When CoNiSi4 [P4/mmm, tetragonal] ([100] axis strained by -2.4%, remaining dimensions unchanged) is calculated with PBE, the DOS within ~0.2 eV of EF is 0.175 states/eV per atom.
We ran AM05 on Zr3Ag3Au2 [Pmm2, orthorhombic] and found that its DOS within ~0.2 eV of EF is 0.596 states/eV per atom.
When PbZnSiS4 [R3m, rhombohedral] is calculated with optB88-vdW, the DOS within ~0.2 eV of EF is 0.292 states/eV per atom.
We ran PBEsol on Li4CaCdGe2 [R-3m] (+1% biaxial strain in the (0001) plane) and found that its DOS within ~0.2 eV of EF is 0.244 states/eV per atom.
We ran PBE+rVV10L on WTiSe2Te2 [P-6m2, hexagonal] and found that its DOS within ~0.2 eV of EF is 0.513 states/eV per atom.
We ran PBEsol on ScVPt2 [Amm2] (on the lattice of ScTaPt2) and found that its DOS within ~0.2 eV of EF is 0.871 states/eV per atom, its mean Fermi speed is 2.252 10⁵ m/s, its spin polarization near the Fermi level is -4.58 % and its maximum site-projected spin moment is 0.788 μB.
We ran WC on TaNbGe2 [R-3m, rhombohedral] and found that its DOS within ~0.2 eV of EF is 0.681 states/eV per atom and its mean Fermi speed is 4.495 10⁵ m/s.
We ran PBE on LaPb3 [Pm-3m, cubic] (using the LaIn3 cell parameters) (remark: doubtful) and found that its DOS within ~0.2 eV of EF is 0.595 states/eV per atom and its mean Fermi speed is 5.543 10⁵ m/s.
We ran rSCAN on ZrVSiGe [Pmm2, orthorhombic] (biaxially strained by -2.4% in the (001) plane) and found that its DOS within ~0.2 eV of EF is 0.833 states/eV per atom.
We ran rev-vdW-DF2 on ZrSi4C3Ge2 [P3m1, trigonal] and found that its DOS within ~0.2 eV of EF is 0.287 states/eV per atom.
When Ca2TiNbO6 [P4/mmm] (on the lattice of Sr2TiNbO6) is calculated with PBE, the DOS within ~0.2 eV of EF is 0.228 states/eV per atom.
We ran PBE on GaSb [Fm-3m, cubic] and found that its DOS within ~0.2 eV of EF is 0.560 states/eV per atom and its mean Fermi speed is 11.64 10⁵ m/s.
When LaLuN2 [P4/mmm, tetragonal] is calculated with PBEsol, the DOS within ~0.2 eV of EF is 0.121 states/eV per atom.
When Bi2TiAlO6 [Fm-3m, cubic] (at a pressure of 6 GPa) is calculated with r2SCAN (remark: doubtful), the DOS within ~0.2 eV of EF is 0.337 states/eV per atom.
When Li4Rh2ZnPb [R3m, rhombohedral] is calculated with LAK, the DOS within ~0.2 eV of EF is 0.295 states/eV per atom.
We ran LAK on Au [Fm-3m] and found that its DOS within ~0.2 eV of EF is 0.280 states/eV per atom and its mean Fermi speed is 14.24 10⁵ m/s.